{"compound": "orthorhombic RuPt2", "space_group": "Cmcm", "method": "PBEsol", "electronic DOS in a window of about ±0.4 eV centered on the Fermi energy [states/eV per atom]": 1.444, "unscreened plasma energy averaged over polarisation directions [eV]": 5.146, "ρ × λ (directional average) [10⁻¹⁶ Ω m²]": 6.495}
{"compound": "tetragonal Ni3Ga2In", "space_group": "P4/mmm", "method": "PBEsol", "electronic DOS in a window of about ±0.4 eV centered on the Fermi energy [states/eV per atom]": 0.428, "Γ-point frequency of the computational cell's topmost phonon branch [cm⁻¹]": 247.4}